Within harmonic transition-state theory on RPBE//rev-vdW-DF2, RuCl4* → RuCl3* + Cl* on Ru/Si-terminated CsCl-type RuSi(110) with 4.1 I/nm² preadsorbed (slab cell with a surface area of 0.97 nm²) (remark: the saddle has no imaginary mode on a rigid slab; the layer rearranges into a higher form than its reference, and a lower one may exist; may be too fast, as any rise to the separated fragments isn't counted) is found to have a log10(reaction probability per collision from the gas) at 300 °C, site blocking by the layer ignored of -8.4. the reaction HCOOH* → HCO* + OH* on Ir(211) precovered with 1.6 hfac per nm² (1.82 nm² cell, hfac: hexafluoroacetylacetonate) was studied in harmonic transition-state theory on RPBE//rev-vdW-DF2 (remark: the barrier may be too high, as the path starts above the reactants' lowest state; any barrier to entering the layer is left out), where its log10(reaction probability per collision from the gas) at 300 °C, site blocking by the layer ignored equals -10.1. Within harmonic transition-state theory on RPBE//rev-vdW-DF2, the reaction CH3CH2OH* → CH3CH2O* + H* on Rh(111) precovered with 3.0 CH2CHCH2 per nm² (1.01 nm² cell) (remark: any barrier to entering the layer is left out) is found to have a log10(reaction probability per collision from the gas) at 300 °C, site blocking by the layer ignored of -13.9. the reaction CH3CH(CH3)OH* → CH3CH(CH2)OH* + H* on Mo(110) precovered with 10.7 F per nm² (1.12 nm² cell) was studied in harmonic transition-state theory on RPBE//rev-vdW-DF2 (remark: the layer has a lower arrangement that the search missed; the layer rearranges into a higher form than its reference, and a lower one may exist; any barrier to entering the layer is left out; may be too fast, as any rise to the separated fragments isn't counted), where its log10(reaction probability per collision from the gas) at 300 °C, site blocking by the layer ignored equals -14.3. the reaction Cu(hfac)(cod)* → Cu(cod)* + hfac* on Al-terminated θ-CuAl2(001) precovered with 15.9 Al per nm² (1.83 nm² cell, cod: 1,5-cyclooctadiene, hfac: hexafluoroacetylacetonate) was studied in harmonic transition-state theory on RPBE//rev-vdW-DF2 (remark: the saddle has no imaginary mode on a rigid slab; may be too fast, as any rise to the separated fragments isn't counted), where its log10 γ at 300 °C, γ = reaction probability per gas-surface collision equals -0.6. Within harmonic transition-state theory on r²SCAN+rVV10//rev-vdW-DF2, CH3CH2I* → CH2CH2I* + H* on Ru(0001) at a DMBD precoverage of 1.3 nm⁻² (1.59 nm² cell, dmbd: 2,3-dimethylbutadiene) (remark: the same calculation in rev-vdW-DF2 missed its lab check on clean surfaces' barriers; any barrier to entering the layer is left out; may be too fast, as any rise to the separated fragments isn't counted; a reactant or product has no intact minimum; further bonds break past the saddle) is found to have a log10(reaction probability per collision from the gas) at 300 °C, site blocking by the layer ignored of 0.0. Within harmonic transition-state theory on rev-vdW-DF2, the dissociation of adsorbed SiH2I2 into adsorbed SiHI2 and H on Co/Si-terminated CoSi(100) with 20.5 preadsorbed Co atoms per nm² (slab cell with a surface area of 1.17 nm²) (remark: this method missed its lab check on clean surfaces' barriers; the saddle is mainly another motion than the bond's breaking; further bonds break past the saddle) is found to have a log10 γ at 300 °C, γ = reaction probability per gas-surface collision of 0.0. Within harmonic transition-state theory on RPBE//rev-vdW-DF2, the reaction Al(C2H5)3* → Al(C2H5)2* + C2H5* on Al/Rh-terminated RhAl(110) precovered with 15.8 Rh per nm² (1.01 nm² cell) (remark: may be too fast, as any rise to the separated fragments isn't counted) is found to have a log10 γ at 300 °C, γ = reaction probability per gas-surface collision of 0.0. the reaction Si2H6* → SiH3SiH2* + H* on Si-terminated tetragonal MoSi2(112) precovered with 5.6 I per nm² (1.24 nm² cell) was studied in harmonic transition-state theory on rev-vdW-DF2 (remark: this method missed its lab check on clean surfaces' barriers; the barrier may be far too high, as the path may not begin at the reactant's lowest pose; the surface itself rearranges; the layer rearranges into a higher form than its reference, and a lower one may exist; the search may have missed a lower arrangement of the layer), where its log10(reaction probability per collision from the gas) at 300 °C, site blocking by the layer ignored equals -7.8. the reaction Ti(N(CH3)2)2Cl2* → Ti(N(CH3)2)2Cl* + Cl* on Si-terminated C54-TiSi2(111) precovered with 7.3 CH3 per nm² (slab cell with a surface area of 1.36 nm²) was studied in harmonic transition-state theory on RPBE//rev-vdW-DF2 (remark: the layer has a lower arrangement that the search missed; the surface itself rearranges; counts from the reactant's rearranged layer; the top may be too high, as its layer is in a higher form than the reactant's; may include a further rebuilding of the surface; may be too fast, as any rise to the separated fragments isn't counted), where its log10(reaction probability per collision from the gas) at 300 °C, site blocking by the layer ignored equals -32.6. Within harmonic transition-state theory on rev-vdW-DF2, the reaction Ni(CH2CHCH2)(Cp)* → Ni(CH2CHCH)(Cp)* + H* on Ni/Si-terminated NiSi(111) precovered with 2.6 H per nm² (slab cell with a surface area of 1.16 nm²) (remark: this method missed its lab check on clean surfaces' barriers; the surface itself rearranges; the layer rearranges into a higher form than its reference, and a lower one may exist; may be too fast, as any rise to the separated fragments isn't counted) is found to have a log10(reaction probability per collision from the gas) at 300 °C, site blocking by the layer ignored of -3.9.